Simulation summary

cubic ordered GaP0.5As0.5 (F-43m) / HSE06 (remark: doubtful: it includes the strain energy of another functional's geometry) / relative energy E_rel (reference: P-4m2 ordering) 1.555 meV/atom
Ga2PN (Ima2), C2 order / PBE+D3 (remark: doubtful: it includes the strain energy of another functional's geometry) / relative energy E_rel (reference: P-4m2 ordering) 17.76 meV/atom
orthorhombic ordered Ga0.5In0.5Sb (Ima2) / PBEsol / relative energy E_rel (reference: P-4m2 ordering) 3.027 meV/atom
orthorhombic ordered Ga0.5Al0.5P (Ima2) / PBEsol / relative energy E_rel (reference: P-4m2 ordering) -0.397 meV/atom
cubic ordered Ga0.5Al0.5Sb (F-43m) / rSCAN (remark: doubtful: it includes the strain energy of another functional's geometry) / relative energy E_rel (reference: P-4m2 ordering) -0.836 meV/atom
Hf3ZrO8 (C2/c) / TPSS (remark: doubtful: it includes the strain energy of another functional's geometry) / relative energy E_rel (reference: P-4m2 ordering) 0.462 meV/atom
orthorhombic AlGaPAs (Fmm2) / PBEsol / relative energy E_rel (reference: P-4m2 ordering) 0.596 meV/atom
orthorhombic ordered Mg0.5Zn0.5O (Ima2) / MACE-MPA-0 (machine-learned potential) / relative energy E_rel (reference: P-4m2 ordering) 1.850 meV/atom
GaAl3Sb4 (I212121) / LDA / relative energy E_rel (reference: P-4m2 ordering) 0.265 meV/atom
orthorhombic Cs2Sn2Cl3Br3 (Pmmm) / PET-OMat-S (machine-learned potential) / relative energy E_rel (reference: P-4m2 ordering) -2.977 meV/atom
cubic ordered ZnS0.5Se0.5 (F-43m) / PET-MAD-S 1.6 (machine-learned potential) / relative energy E_rel (reference: P-4m2 ordering) 2.665 meV/atom
Mg2SSe (R3m) / PET-OMat-S (machine-learned potential) / relative energy E_rel (reference: P-4m2 ordering) 2.537 meV/atom
orthorhombic Rb3K3Ag2O2 (Pmmm) / PBE+D4 / relative energy E_rel (reference: P-4m2 ordering) -2.646 meV/atom
tetragonal TiSi3O8 (P-4m2), ordered variant in Pmm2 / MACE-MPA-0 (machine-learned potential) / relative energy E_rel (reference: P-4m2 ordering) 0.000 meV/atom
orthorhombic ordered InSb0.5As0.5 (Ima2) / PET-OMat-S (machine-learned potential) / relative energy E_rel (reference: P-4m2 ordering) 1.847 meV/atom
rhombohedral PbSiGe2 (R3m) / PET-OMAD-S (machine-learned potential) / relative energy E_rel (reference: P-4m2 ordering) 24.53 meV/atom
Cs2Pb2Cl3Br3 (Pmmm) / PBE (remark: doubtful: it includes the strain energy of another functional's geometry) / relative energy E_rel (reference: P-4m2 ordering) -6.099 meV/atom
rhombohedral ordered CdSe0.5S0.5 (R3m) / SevenNet-0 (machine-learned potential) / relative energy E_rel (reference: P-4m2 ordering) 2.645 meV/atom
tetragonal ordered AlSb0.5As0.5 (P-4m2), ordered variant in P222 / LDA (remark: doubtful: it includes the strain energy of another functional's geometry) / relative energy E_rel (reference: P-4m2 ordering) 0.002 meV/atom